Calculated properties

Fe68B17Ti15 metallic glass; DFT-r2SCAN (remark: a learned potential made the glass; the density missed its lab check); modulus of elasticity in tension: 134.124 GPa; mean coordination by solid-angle shells: 12.235; mean bond length by solid-angle shells: 2.533 Å
amorphous Zr62Ni21Ta17; DFT-r2SCAN (remark: a learned potential made the glass); modulus of elasticity in tension: 62.019 GPa
Ni67W17Zr16 metallic glass; DFT-r2SCAN (remark: a learned potential made the glass; the density missed its lab check); modulus of elasticity in tension: 124.678 GPa; mean coordination by solid-angle shells: 12.033; mean bond length by solid-angle shells: 2.679 Å
Zr67Cu33 metallic glass; DFT-r2SCAN (remark: a learned potential made the glass); modulus of elasticity in tension: 61.468 GPa
Fe65B24Ni11 metallic glass; DFT-r2SCAN (remark: a learned potential made the glass); modulus of elasticity in tension: 157.809 GPa
W75Zr25 metallic glass; DFT-r2SCAN (remark: a learned potential made the glass); modulus of elasticity in tension: 125.706 GPa
amorphous Cu67Zr33; DFT-r2SCAN (remark: a learned potential made the glass; the density missed its lab check); modulus of elasticity in tension: 73.826 GPa; mean coordination by solid-angle shells: 11.967; mean bond length by solid-angle shells: 2.773 Å
amorphous W59Y41; DFT-r2SCAN (remark: a learned potential made the glass); modulus of elasticity in tension: 71.024 GPa
Mo71Zr29 metallic glass; DFT-r2SCAN (remark: a learned potential made the glass); modulus of elasticity in tension: 90.889 GPa
Fe71B21Si8 metallic glass; DFT-r2SCAN (remark: a learned potential made the glass); modulus of elasticity in tension: 165.370 GPa
amorphous Zr39Cu33Ti28; DFT-r2SCAN (remark: a learned potential made the glass; the density missed its lab check); modulus of elasticity in tension: 67.087 GPa; mean coordination by solid-angle shells: 12.310; mean bond length by solid-angle shells: 2.928 Å
Zr75Mo25 metallic glass; DFT-r2SCAN (remark: a learned potential made the glass); modulus of elasticity in tension: 53.219 GPa